DFT results

## bare cubic TaN(100), distorted versus methylated amorphous SiO2 (a model of SiOCH), with 2.8 Si-CH3 and 1.4 OH per nm², initial uptake of tricarbonyl(2,3-dimethylbutadiene)ruthenium with no inhibitor, precursor pressure at the surface 10 Pa
transition-state theory on optB88-vdW//r²SCAN+rVV10 (no better than guessing on published processes) results
remark: r2SCAN+rVV10 missed its lab check on sticking probabilities; first steps on ideal surfaces, not a film's selectivity; one patch of a glass that a learned potential made; the limits are for a further step that takes 1 s or no time; the slab may have a lower form; this approach missed its lab check on selectivity; uptake on SiOCH may be too low; uptake on TaN(100) may be too high
lower limit of log10 of the uptake rate on TaN(100) over that on SiOCH (250 °C): 9.7
lower limit of log10 of the uptake rate on TaN(100) over that on SiOCH (350 °C): 9.2
upper limit of log10 of the uptake rate on TaN(100) over that on SiOCH (250 °C): 11.5
upper limit of log10 of the uptake rate on TaN(100) over that on SiOCH (350 °C): 11.7